Lu2TeS [R-3m]; HSE06; cell volume per atom: 23.3 A^3/atom
Hf2ZrSe4Te2 [Cm], at 2 gigapascals; r²SCAN+D3(BJ); lattice constant a: 19.68 angstrom; unit-cell parameter b: 3.785 angstrom; c lattice constant: 6.213 angstrom; volumetric mass density: 7.314 g/cm³; average nearest-neighbor distance ⟨dNN⟩: 2.692 angstrom; distance from tellurium to the closest atom in its first coordination shell: 2.847 angstrom
Ta2MnS2Se4 [P3m1]; rev-vdW-DF2; magnetization M: 0.27 μ_B/atom
MoCo5 [Cmmm]; LDA; mean density of states in a window of roughly ±0.2 eV centred on EF: 1.403 states/eV per atom; spin polarization ratio near the Fermi energy: -20.97 %; largest single-site spin moment (m_max): 1.135 μB
PdSi (palladium monosilicide) [C2/m], in the unit cell of NiSi; PBEsol; K0: 446 GPa
InGeO3 [P-31m]; SevenNet-l3i5 (machine-learned potential); polycrystalline shear modulus in the Voigt-Reuss-Hill approximation: 37.18 GPa; isotropic Young's modulus in the Voigt–Reuss–Hill (VRH) scheme: 98.09 GPa; elastic stiffness coefficient c11: 177.8 GPa; elastic stiffness coefficient c12: 79.13 GPa; elastic stiffness coefficient c13: 49.37 GPa; elastic stiffness coefficient c33: 124.5 GPa
LaNd2SnO [P4/mmm], +1% (001) biaxial strain; LDA+U; calculated VBM–CBM gap: 0.00 eV
VSnS2Se2 [P-3m1]; vdW-DF-cx; magnetization M: 0.17 μ_B/atom